DFT results

When gallium-site ruthenium (RuGa) in zinc-blende GaAs (F-43m, No. 216) (1 in 16) is calculated with rev-vdW-DF2 (remark: doubtful), the net spin magnetic moment per cell is 0.336 μB and the maximum local spin moment is 0.166 μB.
When a neutral titanium monovacancy (VTi) in Mg2HfTiN4 (P2/m, No. 10) (32-atom cell) is calculated with r2SCAN (remark: doubtful: the moment doesn't fit the electron count, so bands are partly filled on this k-mesh), the net spin magnetic moment per cell is 2.79 μB and the maximum local spin moment is 0.410 μB.
When gallium-site silicon (SiGa) in ScGaAl2N4 (Cmmm, No. 65) (1 in 4) is calculated with RS-DDH (remark: doubtful), the net spin magnetic moment per cell is 0.250 μB and the maximum local spin moment is 0.093 μB.
We ran PBEsol on zinc-site silver (AgZn) in wurtzite-derived ZnSiN2 (1 in 8) (remark: doubtful: the moment doesn't fit the electron count, so bands are partly filled on this k-mesh) and found that its net spin magnetic moment per cell is 0.841 μB and its maximum local spin moment is 0.207 μB.
We ran PBEsol+SOC on a neutral gallium monovacancy (VGa) (site 2 of 3) in Ga3AlN4 (R3m, No. 160) (32-atom cell) and found that its net spin magnetic moment per cell is 1 μB, its maximum local spin moment is 0.478 μB and its largest absolute orbital contribution to an atom's magnetic moment is 0.000 μB.
When nitrogen-site carbon (CN) (site 7 of 7) in Ga4Al3N7 (R3m, No. 160) (14.3% C) is calculated with mBEEF (remark: doubtful), the net spin magnetic moment per cell is 0.240 μB and the maximum local spin moment is 0.116 μB.
When titanium-site manganese (MnTi) in cubic SrTiO3 (Pm-3m, No. 221) (1 in 8) is calculated with WC, the net spin magnetic moment per cell is 3 μB and the maximum local spin moment is 2.522 μB.
When neutral lead on the sulfur site (PbS) (site 2 of 3) in Pb5CdS6 (P-3m1, No. 164) (36-atom cell) is calculated with PBEsol (remark: doubtful: the moment doesn't fit the electron count, so bands are partly filled on this k-mesh), the net spin magnetic moment per cell is 0.753 μB and the maximum local spin moment is 0.148 μB.
We ran TASK on a neutral Cs vacancy in Cs2LuAgBr6 (Fm-3m) (30-atom cell) and found that its net spin magnetic moment per cell is 1.02 μB and its maximum local spin moment is 0.123 μB.
We ran TASK on neutral phosphorus on the zinc site (PZn) in AcZn2PN4 (I-42m, No. 121) (32-atom cell) and found that its net spin magnetic moment per cell is 0.999 μB and its maximum local spin moment is 0.275 μB.
We ran r2SCAN on a neutral Sn vacancy in Fe3GaSn2 (P6/mmm) (36-atom cell) and found that its net spin magnetic moment per cell is 0.000 μB and its maximum local spin moment is 2.531 μB.
When magnesium-site scandium (ScMg) in NaMgSb (P4/nmm, No. 129) (1 in 8) is calculated with r2SCAN (remark: doubtful: the moment doesn't fit the electron count, so bands are partly filled on this k-mesh), the net spin magnetic moment per cell is 0.859 μB and the maximum local spin moment is 0.314 μB.